DFT results

Within r²SCAN, CsNa3La2Ru2O12 (space group P-4m2) (remark: doubtful: the cell and its end members may not have kept one structure) is found to have an energy of mixing from Cs2LaRuO6 and Na2LaRuO6 in the Fm-3m structure of 0.814 meV/atom.